{"compound": "TaScB₄", "space_group": "No. 191", "method": "DFT (r2SCAN)", "root-mean-square Fermi velocity [10⁵ m/s]": 7.70}
{"compound": "CoSc3O6", "space_group": "R-3", "system": "temperature: 300", "method": "Boltzmann equation in PET-MAD, on a structure that the potential relaxed and DFT didn't", "share of the lattice thermal conductivity that is tunnelling between modes at 300 K by the Boltzmann equation in a learned potential [%]": 4.41, "share of the heat-carrying phonons' scattering that is by four-phonon collisions at 300 K by the Boltzmann equation in a learned potential [%]": 2.6, "free path beyond which half of the heat is carried at 300 K by the Boltzmann equation in a learned potential [nm]": 64.1, "lattice thermal conductivity along a at 300 K by the Boltzmann equation in a learned potential [W/(m K)]": 17.73, "lattice thermal conductivity along b at 300 K by the Boltzmann equation in a learned potential [W/(m K)]": 17.73, "lattice thermal conductivity along c at 300 K by the Boltzmann equation in a learned potential [W/(m K)]": 15.88}
{"compound": "Bi₅NiBaNa₃", "space_group": "No. 129", "method": "r2SCAN, for the best-conducting or the mean polarisation", "energy of the lowest plasmon for the best-conducting or the mean polarisation [eV]": 3.60}
{"compound": "ZnScSe", "space_group": "P4/nmm", "method": "DFT (r2SCAN)", "bulk modulus [GPa]": 71}